Calculated properties

C17H17BrO4 (space group P-1) / r2SCAN+rVV10 / mean Bader charge (C) 0.22 e / mean Bader charge (H) 0.06 e / mean Bader charge (O) -1.17 e / mean Bader charge (Br) -0.08 e
CaRh3Ge7 (space group R-3c) / r²SCAN / mean Bader charge (Ca) 1.41 e / mean Bader charge (Rh) -0.71 e / mean Bader charge (Ge) 0.10 e
La2Pt3AuGe4 (space group P-4m2) / r²SCAN / mean Bader charge (La) 1.65 e / mean Bader charge (Pt) -1.16 e / mean Bader charge (Au) -0.72 e / mean Bader charge (Ge) 0.23 e
LiScSi2O6 (space group P21/c) / r²SCAN / mean Bader charge (Li) 0.91 e / mean Bader charge (Sc) 2.15 e / mean Bader charge (Si) 3.34 e / mean Bader charge (O) -1.62 e
NH4PbI3 (space group Pnma) / r2SCAN+rVV10 / mean Bader charge (N) -1.14 e / mean Bader charge (H) 0.48 e / mean Bader charge (Pb) 1.00 e / mean Bader charge (I) -0.59 e
RaSeS2 (space group P-421m) / r2SCAN+rVV10 / mean Bader charge (Ra) 1.52 e / mean Bader charge (Se) 0.07 e / mean Bader charge (S) -0.79 e
Cs3CoI5 (space group Pnma) / r2SCAN+U+rVV10 / mean Bader charge (Cs) 0.82 e / mean Bader charge (Co) 0.88 e / mean Bader charge (I) -0.67 e
TiRuIr6 (space group P4/mmm) / r²SCAN / mean Bader charge (Ti) 1.62 e / mean Bader charge (Ru) 0.41 e / mean Bader charge (Ir) -0.34 e